compound & symmetry & case & method & result & observed \\
\hline
tetragonal MnFeNi$_{6}$ & P4/mmm, no. 123 & - & RPBE & density of states within about 0.2 eV of the Fermi level 0.691 states/eV per atom; spin polarisation near the Fermi level -45.31 %; largest spin moment on one atom 3.363 μB & - \\
zinc-blende CdTe & F-43m & +3% biaxial strain in the (111) plane & DFT (r2SCAN) & energy relative to the unstrained cell 13.06 meV/atom; mean in-plane stress, positive in tension 2.022 GPa & - \\
W3Mo & P2/m & -0.75% uniaxial strain along [100] & TPSS & density of states within about 0.2 eV of the Fermi level 0.482 states/eV per atom & - \\
orthorhombic YScIn$_{2}$N$_{4}$ & Fmmm, no. 69 & - & vdW-DF & volume 14 Å³ per atom & - \\
orthorhombic Pd$_{3}$Nb$_{2}$S$_{8}$ & Pbam, no. 55 & with the lattice vectors of Pd$_{3}$Nb$_{2}$Se$_{8}$ & PBE0@PBE & theoretical smallest direct gap 2.536 eV & - \\
orthorhombic HfTaNb$_{2}$Si$_{4}$ & Pmmm, no. 47 & 20 GPa & DFT (PBE) & volume 15 Å³ per atom & - \\
orthorhombic iron digermanide (FeGe$_{2}$) & Fmmm, no. 69 & +1% isotropic strain within the (001) plane & DFT (PBEsol) & lattice constant a 4.860 Å; lattice constant b 8.315 Å; lattice constant c 8.330 Å; density 7.938 g/cm³; mean distance to the nearest neighbour 2.498 Å; shortest distance from Ge to its first shell of neighbours 2.531 Å & unstrained FeGe2 (tetragonal, I4/mcm): density = 7.7 g/cm³ \\
Ni2CN & P4/mmm & - & DFT (PBE) & bulk modulus 250 GPa & - \\
tetragonal PbZn$_{2}$PSb & P4mm, no. 99 & 3 GPa & revTPSS & theoretical band gap 0.0 eV & - \\
monoclinic ordered In$_{0.375}$Ga$_{0.625}$N & Pm, no. 6 & - & DFT (PBEsol) & theoretical smallest direct gap 0.761 eV & - \\
hexagonal MoPtTe$_{4}$ & P-6m2, no. 187 & - & DFT-LDA & bulk modulus 53 GPa & - \\
rhombohedral CuGaOSe & R3m, no. 160 & 6 GPa & DFT (PBEsol) & change in volume -5.769 % & - \\